With LAK ΔSCF on r²SCAN geometries, we obtain for an O atom (neighbours Zn at 1.91 Å (which has 4 O), In at 2.11 Å (5 O), In at 2.15 Å (3 O); 3.48 Å from the defect) at an O vacancy holding one H (charge -1; as H on metal; the missing O was bonded to 2 In and 1 Ga; nearest metals Zn at 1.7 Å, In at 2.0 Å, In at 2.5 Å, Zn at 3.0 Å and Ga at 3.5 Å) in amorphous InGaZnO4 cooled from the melt at 270 K/ps (remark: not checked against measurements; a learned potential made the glass; it may ionize in a larger cell; metals trap two of the electrons, and in HSE06 such forms are almost never as stable as charge +1; without the cell's charged background, about 0.2 eV higher per unit of positive charge) a XPS chemical shift ΔEb of the O 1s level relative to its mean in the defect-free film of -1.46 eV.